Computed values

(112)-oriented ordered InAs0.5P0.5 surface [P-4m2] by r2SCAN meta-GGA -> ionization potential (IP) 5.23 eV
LaY3Pt3Ag [Pmm2] by r2SCAN meta-GGA -> volumetric mass density 9.69 g/cc, formation energy with respect to competing phases 32 meV per atom, density of states at the Fermi energy 0.68 per eV per atom